First-principles data

Crystal & Symmetry & Functional & Remark & Formation energy referenced to the C2/m phases of AgSbSe3 and AgSbS3 [meV per atom] \\
\hline
Ag2Sb2SeS5 & Cm, No. 8 & HSE06 & doubtful: it includes the strain energy of another functional's geometry & 5.568 \\